Calculated properties

formula	space group	functional	result
Ca1 In2 Sn1 Te4	P2/m	r2SCAN+rVV10	density of states at the Fermi level with spin-orbit coupling 0.48 per eV per atom
HfTi2AuN	P4/mmm	DFT (r2SCAN)	density of states at the Fermi level with spin-orbit coupling 0.46 per eV per atom
Cr3 Ta4	P6/mmm	DFT (r2SCAN)	density of states at the Fermi level with spin-orbit coupling 0.74 per eV per atom; E_coh with spin-orbit coupling 5.73 eV/atom
Ag12 Au3 Ga1	P4/mmm	DFT (r2SCAN)	density of states at the Fermi level with spin-orbit coupling 0.27 per eV per atom
Mn4 Sc1 Ta1	R3m	DFT (r2SCAN)	density of states at the Fermi level with spin-orbit coupling 0.56 per eV per atom; E_coh with spin-orbit coupling 4.11 eV/atom
Pt1 Sc2 Sn1	P4/mmm	DFT (r2SCAN)	density of states at the Fermi level with spin-orbit coupling 0.46 per eV per atom
Ni2RuPtAl4	R-3m	DFT (r2SCAN)	density of states at the Fermi level with spin-orbit coupling 0.66 per eV per atom; E_coh with spin-orbit coupling 5.11 eV/atom
Hf5Sn3N	P63/mcm	DFT (r2SCAN)	density of states at the Fermi level with spin-orbit coupling 0.41 per eV per atom
Bi1 Ta1 Ti2	P4/mmm	DFT (r2SCAN)	density of states at the Fermi level with spin-orbit coupling 0.75 per eV per atom
Ag1 Hf1 In1 Mg1	P4mm	DFT (r2SCAN)	density of states at the Fermi level with spin-orbit coupling 0.50 per eV per atom
MgHfRhIn	P4mm	DFT (r2SCAN)	density of states at the Fermi level with spin-orbit coupling 0.33 per eV per atom
Bi1 Co5 Sc12	Immm	DFT (r2SCAN)	density of states at the Fermi level with spin-orbit coupling 0.61 per eV per atom